With LAK on r2SCAN geometries, we obtain for an O atom (bonded to 2 In and 1 Ga; 3.86 Å from the defect) at an O vacancy holding two H (charge +2; as one H on metal and a hydroxyl; the missing O was bonded to 2 Ga and 1 Zn; nearest metals Ga at 1.8 Å, Ga at 1.9 Å, Zn at 2.5 Å, Zn at 3.9 Å and Ga at 3.9 Å) in amorphous InGaZnO$_4$ (remark: such values missed their lab check; a learned potential made the glass) a quadrupole coupling C_Q of ¹⁷O of 4.99 MHz.